Calculated properties

compound  symmetry  method  result
H8 Li3 Re1  I4̄2m  r2SCAN  shortest Re–H distance 1.69 Å; shortest Li–H distance 1.93 Å
Y3Ni2Ga2  Pbcm  r2SCAN  shortest Ni–Ga distance 2.46 Å; shortest Y–Ni distance 2.78 Å; shortest Y–Ga distance 2.94 Å
ScSeAt  Pmmn  r2SCAN+rVV10  shortest Sc–Se distance 2.68 Å; shortest Sc–At distance 2.98 Å
C1 Sb1 Si1 Y4  Cmcm  r2SCAN  shortest Y–C distance 2.37 Å; shortest Y–Si distance 3.02 Å; shortest Y–Sb distance 3.05 Å